| compound | system | theory | remark | result |
|---|---|---|---|---|
| amorphous SiO2 with 4.1 OH per nm² | reaction O-H* + SiMe3(OMe) → O-SiMe2(OMe)* + CH4 (first ligand exchange), 1.45 nm² cell | r2SCAN+rVV10 | not checked against measurements; one patch of a glass that a learned potential made; the reference surface relaxed to a lower form | reactant adsorption energy (negative if bound) -1.02 eV; energy change on going from the separated reactants to the separated products -1.64 eV; energy of reaction from isolated reactants to isolated products, at the best site identified -2.09 eV; E(adsorbed products) − E(separated reactants), before desorption -1.89 eV; energy needed to release the adsorbed product into the gas phase 0.25 eV |
| clean Si(111)-2×2 with adatoms | reaction Ga(CH3)3(g) → Ga(CH3)2* + CH3* (dissociative adsorption; Ga(CH3)2 goes to the Si rest atom and CH3 to the Si adatom) at an adatom and the nearest rest atom (bare Si and bare Si), 1.54 nm² supercell | RPBE//r2SCAN+rVV10 | not checked against measurements | E_ads before reaction (negative = bound) -0.11 eV; product energy relative to the isolated reactants -1.63 eV |